DFT results

Within MACE-MPA-0 (machine-learned potential), GeSiN₂O (Cc) is found to have an energy relative to the Cm order of 6.258 meV/atom.